Computed values

Calculations on N$_3$Sc$_2$Zr$_2$ (101) in C2/m with r2SCAN yield a surface energy γ of 1.63 J/m2.
With r2SCAN, we obtain for KLaO$_5$Te (210) in Pnma a surface energy γ of 0.56 J/m2.
With r²SCAN+D4, we obtain for C$_{32}$H$_{34}$BO$_4$N (1-10) in P1 a surface energy γ of 0.14 J/m2.
With r2SCAN, we obtain for the (111) surface of Na11CuC12O12N12 in C2 a surface energy γ of 0.34 J/m2.